DFT results

Within r²SCAN shifted to the HSE06 gap, orthorhombic ordered AgSn$_{0.5}$Si$_{0.5}$S$_{2}$ (Pmn2$_{1}$) is found to have a refractive index n (λ → ∞) of 2.61, an electronic part of the relative permittivity (ε$_{el}$) of 6.80, a n at 589 nm of 2.83, a Δn(λ → ∞) of 0.308, a birefringence at 589 nm of 0.443 and an E$_{onset}$ (direct absorption, α = 1/μm) of 2.95 eV.

triclinic Na$_{2}$CeNpCl$_{8}$ (P$\bar{1}$) was studied in r²SCAN+U shifted to the HSE06 gap, where its refractive index n (λ → ∞) equals 1.65, its electronic part of the relative permittivity (ε$_{el}$) equals 2.73, its n at 589 nm equals 1.68, its Δn(λ → ∞) equals 0.075, its birefringence at 589 nm equals 0.086 and its Abbe no. equals 38.